Simulation summary

* W2C (P-31m), neutral C vacancy, site 2d at 1/3 2/3 0.5, C-rich: r2SCAN meta-GGA formation enthalpy 0.1 eV
* Cu2Se3 (Fdd2), (130) surface, ending in Cu over Se: r2SCAN meta-GGA WF 5.3 eV